Calculated properties

Task: estimate the r²SCAN result for Zr₃TiNb₃N₈ (space group R3̄m, #166).
Answer: mean Bader charge (Zr) 2.13 e, mean Bader charge (Ti) 1.89 e, mean Bader charge (Nb) 2.00 e and mean Bader charge (N) -1.79 e

Q: What does r²SCAN give for YbB₄ (space group P4/mbm, #127)?
A: The mean Bader charge (Yb) is 1.58 e and the mean Bader charge (B) is -0.39 e.

Task: estimate the r²SCAN result for CrPd2Pt5 (space group I4/mmm).
Answer: mean Bader charge (Cr) 1.22 e, mean Bader charge (Pd) 0.09 e and mean Bader charge (Pt) -0.28 e

Task: estimate the r²SCAN result for FeNi₂Pd₅ (space group Pbam, #55).
Answer: mean Bader charge (Fe) 0.80 e, mean Bader charge (Ni) 0.25 e and mean Bader charge (Pd) -0.26 e

Task: estimate the r²SCAN result for LiScCoSb (space group F4̄3m, #216).
Answer: mean Bader charge (Li) 0.83 e, mean Bader charge (Sc) 1.36 e, mean Bader charge (Co) -1.02 e and mean Bader charge (Sb) -1.17 e

Task: estimate the r²SCAN+rVV10 result for CuNi(CN)₄ (space group Cmcm, #63).
Answer: mean Bader charge (Cu) 1.27 e, mean Bader charge (Ni) 0.82 e, mean Bader charge (C) 0.91 e and mean Bader charge (N) -1.43 e

Q: What does r²SCAN give for MgCu2Ga4 (space group C2/m)?
A: The mean Bader charge (Mg) is 1.58 e, the mean Bader charge (Cu) is -0.17 e and the mean Bader charge (Ga) is -0.31 e.

Q: What does r²SCAN give for Sc₅Ru₆Sb (space group Immm, #71)?
A: The mean Bader charge (Sc) is 1.50 e, the mean Bader charge (Ru) is -1.27 e and the mean Bader charge (Sb) is 0.08 e.

Task: estimate the r²SCAN result for MnPt₉In₂ (space group P4/mmm, #123).
Answer: mean Bader charge (Mn) 1.13 e, mean Bader charge (Pt) -0.38 e and mean Bader charge (In) 1.14 e

Q: What does r²SCAN+rVV10 give for C₅H₂Cl₂N₄ (space group P2₁2₁2₁, #19)?
A: The mean Bader charge (C) is 0.97 e, the mean Bader charge (H) is 0.36 e, the mean Bader charge (N) is -1.29 e and the mean Bader charge (Cl) is -0.19 e.

Task: estimate the r²SCAN result for Ba₂RhPt₃In₄ (space group P4̄m2, #115).
Answer: mean Bader charge (Ba) 1.32 e, mean Bader charge (Rh) -0.71 e, mean Bader charge (Pt) -1.27 e and mean Bader charge (In) 0.47 e

Task: estimate the r²SCAN result for IrB₃ (space group P6̄m2, #187).
Answer: mean Bader charge (Ir) -0.13 e and mean Bader charge (B) 0.04 e